Calculated properties

- C15 MgCu₂: LDA longitudinal speed of sound 5.32 km/s, transverse speed of sound 2.69 km/s, Debye temperature 377 K [lab value: Debye temperature 332 K (C15)]
- body-centered cubic lithium: optB88-vdW longitudinal speed of sound 5.88 km/s, transverse speed of sound 2.79 km/s, Debye temperature 301 K [lab value: longitudinal speed of sound 6030 m/s, transverse speed of sound 2.82 km/s (β (bcc, A2)), Debye temperature 344 K (low-temperature value)]